DFT results

optB86b-vdW predicts that a (110)-oriented zinc-blende CuCl surface (space group F-43m) (slab thickness = 9.6 Å) has an electron affinity of 4.31 eV.

DFT-LDA gives a neutral Nb monovacancy in BaSrNb2O6 (space group P4/mmm) (30-atom host supercell) a density of states within about 0.4 eV of the Fermi level of 0.106 states/eV per atom.

GGA-PBEsol predicts that Na4LiF5 (space group R-3m) has a calculated widest gap near the Fermi level of 6.334 eV and a calculated gap between filled and empty levels of 6.334 eV.

GGA-PBE predicts that a (10-10)-oriented NiAs-type PtSb surface (space group P6_3/mmc) (slab thickness = 11.0 Å) has a surface energy of 0.56 J/m².

PBE+D3(BJ) predicts that a neutral Se interstitial in ZrTiSe4 (space group P2/m) (24-atom cell, from the pure elements) has a defect formation energy of 2.23 eV.

PET-OMat-S+D3(BJ) (machine-learned potential) predicts that NaLiCoAlO4 (space group Cm) has a shear modulus (Hill average) of 97.15 GPa, a Young's modulus (Hill average) of 237.5 GPa, a highest zone-centre vibration of the computed cell of 644.6 cm⁻¹, an energy of mixing from Na2CoAlO4 and Li2CoAlO4 in the C2/m structure of 26.36 meV/atom, a Poisson's ratio (Hill average) of 0.222 and a longitudinal speed of sound in a polycrystal of 7.979 km/s.

GGA-PBEsol gives a neutral P antisite on the In site (next to 6 P) in In4P3As (space group R-3m) (32-atom host supercell) a mean outward shift of the defect site's first shell of neighbours of -0.117 Å and a largest shift of a host atom of 0.358 Å.

r2SCAN meta-GGA predicts that TiNbSiGe (space group Cm) has a volume of 15.8 Å³ per atom.